Computed values

* (Mg_Ga + Hf_Ga) pair at the 180° (21-30) DW in wz-GaN, IDB*, kink density 1 per 2.5 cells, wall displacement via kink migration, defect charge state q = 0, located at (0.333, 0.667, 0) and (-0.667, -0.333, 0) in the non-polar reference (parent) cell, wall coverage one per 87 Å²: HSE06 on r2SCAN+rVV10 geometries (remark: not checked against measurements) defect–wall interaction energy, with attraction counted as positive 0.123 eV, energy difference between the two domains (absolute value) 0.000 eV
* germanium substituting for gallium at the 180-degree domain wall on (21-30) in wurtzite GaN, stepped IDB* (a kink each 2½ cells), propagating through movement of those kinks, net defect charge +1, one defect in each 87 Å² of wall: r2SCAN+rVV10 (remark: not checked against measurements; uncorrected for its images' field, which can attract the wall) defect–wall interaction energy, with attraction counted as positive 0.105 eV, energy difference between the two domains (absolute value) 0.000 eV